First-principles data

full-Heusler ZrCo2Ga in Fm-3m, -1% biaxial strain in the (001) plane | rMS-RPBEl | electronic density of states near the Fermi level (within about 0.2 eV) 0.358 states/eV per atom | Fermi velocity averaged over the Fermi surface 3.694 10⁵ m/s | spin polarization P close to the Fermi level 90.93 % | maximum spin magnetic moment on a single atom 0.709 μ_B | strain energy 2.367 meV/atom | ⟨σ∥⟩ (tension positive) -2.533 GPa
Tl2O in R-3m, +0.75% uniaxial strain along [11-20] | rev-vdW-DF2 | calculated E_gap 0.47 eV
C4H10N4O2 in P21/c, +5.4% shear strain between [010] and [001] | r2SCAN+D3(BJ) | strain energy 0.690 meV/atom | tangential stress 0.547 GPa
triclinic C₁₀H₅Cl₂NO₂ in P1̄, no. 2 | r2SCAN+D3(BJ) (remark: doubtful) | hole effective mass mh* harmonically averaged over directions 5.165 mₑ
monoclinic Ni₂Pd₈Ga in C2/m, no. 12, FM spin arrangement | OFR2 (remark: doubtful: it includes the strain energy of another functional's geometry) | ΔEf -0.14 eV atom⁻¹
orthorhombic CuAsTe₃ in Cmc2₁, no. 36 | PBEsol (remark: without LO-TO splitting) | highest optical phonon frequency at Γ 194 cm⁻¹
Hf3ZrSb4O2 in Amm2 | r2SCAN | ΔEf -1.21 eV atom⁻¹
tetragonal Hg₄AgAl₃ in P4/mmm, no. 123 | AM05 | volume per atom 18.4 Å3/atom
A15 V₃Al, (001) in-plane biaxial strain of +1.5% | r2SCAN | density 5.423 g/cm3 | average distance from each atom to its closest neighbor 2.400 Å | shortest V nearest-neighbour distance 2.304 Å | maximum first-shell bond length around vanadium 2.982 Å | strain perpendicular to the (001) plane -2.506 %
MgZn5S5Se in P3m1 | rSCAN | calculated E_gap 2.18 eV
monoclinic VSn₂PtS₈ in P2/m, no. 10, under uniaxial strain of -2.4% in the [100] direction | PBEsol+DMFT | calculated E_gap 0.00 eV
trigonal CrPtF₆ in P3̄1c, no. 163 | PBEsol | volume per atom 12.1 Å3/atom
C4H12I6O4Ta2 in P-1, on the lattice of C4H12Br6O4Ta2 | r2SCAN+D3(BJ)-ATM | calculated minimum vertical band gap 1.811 eV
cubic CdScPdNi in F4̄3m, no. 216 | PBEsol | lowest Γ-point phonon frequency excluding acoustic modes (imaginary reported as negative) 115.5 cm⁻¹
cubic MoPd₃ in Pm3̄m, no. 221 | PBEsol | electronic density of states near the Fermi level (within about 0.4 eV) 1.069 states/eV per atom | maximum spin magnetic moment on a single atom 1.446 μ_B
triclinic Rb₂BaZn₂S₄ in P1̄, no. 2, ordering with P1̄ symmetry, 25% of pairs unlike | BLYP (remark: doubtful: it includes the strain energy of another functional's geometry) | ΔE relative to the C2/m configuration 65.98 meV/atom